Computed values

aqueous [AlF3(OH)]⁻, tetrahedral, singlet; ωB97M-V/SMD//B3LYP-D4 with no outer waters; E_HOMO: -11.035 eV; energy of the lowest unoccupied molecular orbital (which may be diffuse): 0.696 eV; implicit-solvent free energy of solvation: -244.1 kJ/mol; dipole moment μ about the centre of mass: 2.35 D
molybdenum (Mo) [Im-3m], isolated 0.67 nm thick (110) slab, 3 atomic layers, with 7.1 F atoms/nm² adsorbed in an ordered layer on the top face, 300 K, current along [1-1-1]; PBEsol on rescaled r2SCAN geometries (remark: not checked against measurements); ballistic Landauer conductance per unit width at μ − E_F = -0.2 eV: 10.9 G₀/nm; ballistic Landauer conductance per unit width at μ − E_F = -0.1 eV: 9.20 G₀/nm; ballistic Landauer conductance per unit width at μ − E_F = +0.1 eV: 9.38 G₀/nm; ballistic Landauer conductance per unit width at μ − E_F = +0.2 eV: 10.8 G₀/nm
substoichiometric polar Pca2_1 HfO2 with uncompensated oxygen vacancies occupying 1.56% of the O sublattice, stress-free, Hf32O63 cell, uniform polarization reversal with the polar and spacer layers swapping roles; HSE06 on r2SCAN+rVV10 geometries (remark: not checked against measurements; may be too low, as this method's own top may lie elsewhere; another path to the same state is lower); energy barrier to polarisation reversal, ΔE_b: 59.4 meV per formula unit
Al2O3 (amorphous, 7.2 surface OH per nm²); HSE06 ΔSCF on r2SCAN+rVV10 geometries (remark: one small patch, and a learned potential made the glass; the surface is metastable, as it has a lower form; its calibration, in a metal, may not carry over); interior Al 2p3/2 XPS peak position (ca. 5 Å deep) on a vacuum-referenced binding-energy scale calibrated with one measured line: 79.16 eV
the reaction CH3CH2CH* → CH3CH2C* + H* on N/Ti-terminated TiN(100); harmonic transition-state theory on RPBE//rev-vdW-DF2; log10 of the forward rate coefficient in s⁻¹ at 200 °C: 3.2; log10 of the forward rate coefficient in s⁻¹ at 300 °C: 4.9; log10 of the forward rate coefficient in s⁻¹ at 400 °C: 6.2; log₁₀(k_−1/s⁻¹), reverse step, per site with θ = 1 for each reacting adsorbate, T = 300 °C: 10.2
3C-SiC [F-43m], vacancy of Si next to interstitial H, 3C polytype, charge 0, spin 3/2, about C3v symmetry, nucleus: C with 4 Si at 1.88 to 1.89 Å, 2.91 Å from the atom with the most spin, mean of 6 alike; PBEsol on HSE06 geometries (remark: a state with opposed spins is lower; not HSE06's ground state); isotropic ¹³C hyperfine coupling constant: 5.09 MHz; axial component b of the carbon-13 hyperfine tensor (A∥ = a + 2b): 1.74 MHz; spin-up minus spin-down electron count in the atom's Voronoi cell: 0.048 electrons
InGaZnO4 (amorphous), O atom (of a hydroxyl; neighbours Ga at 1.90 Å (which has 4 O), In at 2.17 Å (5 O); H at 0.981 Å; 0.98 Å from the defect) at interstitial H (charge +1; as a hydroxyl; nearest metals Ga at 2.5 Å, Ga at 2.6 Å, In at 2.6 Å, Ga at 2.9 Å and Zn at 3.1 Å), 1 eV broadening, energy scale calibrated to ZnO's measured peak; r2SCAN with a full core hole (remark: such values missed their lab check; a learned potential made the glass); O K-edge absorption onset at a cross section of 0.25 Mb: 533.88 eV; O K-edge XAS centroid (528–548 eV): 539.26 eV; energy of the absorption maximum in the single-peaked O K-edge spectrum: 537.1 eV
rutile phase of TiO2, (111) film strained 25% of the way to the lattice of RhO2, space group C2/m; r2SCAN+rVV10 (remark: not checked against measurements; its symmetry isn't settled); mean bond distance around Ti: 1.952 Å; minimum bond length around Ti: 1.926 Å; ECoN(Ti): 6; largest Ti displacement magnitude u_max from ideal positions: 0.04 Å; largest O displacement magnitude u_max from ideal positions: 0.01 Å
beta-gallium sesquioxide [C2/m], O–Al complex (O_i–Al_Ga), charge +1, spin 1/2, on the Ga site with 6 O at a mean 2.00 Å, about C1 symmetry, nucleus: Ga with 4 O at 1.79 to 2.06 Å, 2.41 Å from the atom with the most spin; HSE06 (remark: the isotropic part lacks core polarization); ⁶⁹Ga isotropic hyperfine coupling: -7.07 MHz; axial hyperfine coupling constant b of ⁶⁹Ga (with A∥ = a + 2b): 1.13 MHz
the gas-phase ion-pair formation e⁻ + Pt(CO)3(PH3) → Pt(CO)3⁻ + PH3⁺ + e⁻; ωB97M-V//ωB97X-D3(BJ) (remark: not checked against measurements); thermochemical threshold at 0 K: 9.37 eV
Pd-site Ru in amorphous Pd80Si20, mean over sites; r2SCAN (remark: not checked against measurements; a learned potential made the glass; the electronic state varies in some hops; other atoms move most in some hops; some hops don't start from their lowest state; only 2 sites gave a value; sites were chosen for an easy hop of the host's atom); migration barrier into a neighboring Pd vacancy: 0.29 eV
beta-Si3N4 [P63/m], Se on N's site, on the N site with 3 Si neighbours at a mean 1.73 Å, net spin 0 μB at charge +1 and 1 μB at charge 0, in a metastable form at charge +1; HSE06 (remark: one charge is never the lowest (negative U); one vibration describes it poorly; from an extrapolated curve; such values missed their lab check); S (q = 0, from the q = +1 geometry): 63